ordered BaMg$_2$Te$_{2.5}$S$_{0.5}$ in C2, monoclinic by mBEEF (remark: doubtful: it includes the strain energy of another functional's geometry) => mixing energy relative to BaMg$_2$S$_3$ and BaMg$_2$Te$_3$ in the Immm structure 18.83 meV/atom
InGaAlSb3 in P3m1, neutral In vacancy (site 2 of 2), 36-atom cell, from the pure elements by SevenNet-0 (machine-learned potential) => formation energy 1.11 eV
Y$_3$Te$_2$Se(100) slab in I4/mmm, tetragonal, film 8.4 angstroms in thickness by LDA => WF 3.47 eV
Ru$_{12}$Al$_2$Ga in I4/m, tetragonal by GGA-PBEsol => density of states within about 0.4 eV of the Fermi energy 1.159 states/eV per atom, mixing energy relative to Ru$_4$Ga and Ru$_4$Al in the I4/m structure -1.099 meV/atom
ordered Ba$_{0.5}$Sr$_{0.5}$Al$_2$O$_4$ in Imm2, orthorhombic, neutral H at an interstitial site (H$_{i}$), supercell size: 28 atoms by GGA-PBEsol => net spin magnetisation per cell 0.958 μB, maximum atom-resolved spin moment 0.090 μB
YZrSe$_3$(010) slab in P2$_1$/m, monoclinic, film 3.8 angstroms in thickness by HSE (remark: doubtful: it includes the strain energy of another functional's geometry) => surface energy σ 0.36 J m⁻²
Mg3Y2CuAu in Amm2 by r2SCAN+rVV10 => ΔH$_f$ -0.34 eV atom⁻¹
LaFeSn3 in I4mm, Ni substituting for Fe, 1 in 5 by HSE => density of states within about 0.4 eV of the Fermi energy 0.347 states/eV per atom